When a phosphorus substitutional on oxygen (P_O) in MgO (magnesium monoxide) (Fm-3m) is calculated with DD-RSH-CAM, the d_min(P–Mg), q = -1 is 2.28 Å and the P off-site displacement, q = -1 is 0.00 Å.